Calculated properties

| Formula | Symmetry | System | Theory | Result |
|---|---|---|---|---|
| MgHfTiO$_5$ | No. 36 | +1.6% (001) biaxial strain | HSE06 | calculated bandgap energy 4.83 eV |
| PbGa$_2$Se$_2$Te$_2$ | No. 66 | - | PET-OMAD-S (machine-learned potential) | formation energy per atom -0.42 eV per atom |